DFT results

With DFT-r2SCAN, we obtain for ZnAu2Sn (#6) a mean distance from the Zn site to its 7 nearest neighbours of 2.844 Å.